Calculated properties

Formula  Symmetry  Case  Theory  Remark  Result
α-cristobalite SiO2(101) surface with 4.9 single silanol groups per nm²  -  surface O atom (bonded to Si, and to Ga of the adsorbate; 0.3 Å below the adsorbate-free surface's top heavy atom) beside the adsorbed product of the step O-GaMe2* + O3 → O-GaMe(OOOMe)* (earlier: GaMe3 binds at O-H and loses Me as CH4), areal coverage of 0.61 per square nanometer  r2SCAN+rVV10  the product may have lower forms  bonded O–Si distance 1.59 Å; O–Ga bond length to the adsorbate 1.81 Å
monoclinic hafnium(IV) oxide  P2_1/c  (Cu_i–Zr_Hf) defect complex, charge 0, spin 1/2, about C1 symmetry, nucleus: Cu with 3 O at 1.95 to 2.19 Å, 1 Zr at 2.55 Å and 3 Hf at 2.63 to 2.74 Å, part of the defect, 2.55 Å from the atom with the most spin  DD-PBE0 on HSE06 geometries  transition-metal guests' couplings missed their lab check; this charge is never the stable one  Fermi contact contribution to the ⁶³Cu hyperfine coupling 1838 MHz; axial hyperfine parameter b of copper-63 (A∥ = a_iso + 2b) 41.4 MHz